Computed values

Crystal  Symmetry  Method  Calculated band gap [eV]
Cs4BS2I3  P-62m  HSE06 hybrid DFT  3.72